Simulation summary

F solute at the Σ5(210)[001] STGB in bcc W, one solute per 0.90 nm² of GB, occupying the W site that is most compressed | DFT (r2SCAN) (remark: this method missed its lab check; the solute relaxes over 1 Å off that site) | solute binding energy relative to a substitutional site in bulk W, negative if bound -2.08 eV